Task: estimate the HSE06 result for a (010) slab of AuFeLa3 (C2/m) (film 7.7 angstroms in thickness).
Answer: net magnetization 0.14 μ_B/atom

Q: What does r2SCAN give for AuIr2Te4 (Fd-3m)?
A: The N(E) within ~0.4 eV of EF is 0.370 states/eV per atom.

Task: estimate the PBEsol+SOC result for Si-site Ag in Mg2SiO4 (P-3m1) (1 out of 4).
Answer: net spin magnetic moment per cell 0.998 μB, maximum local spin moment 0.542 μB and maximum absolute local orbital moment 0.021 μB

Q: What does PBEsol give for a (100) slab of GaNi2Y2 (Immm) (film 8.3 angstroms in thickness)?
A: The N(E) within ~0.2 eV of EF is 0.842 states/eV per atom.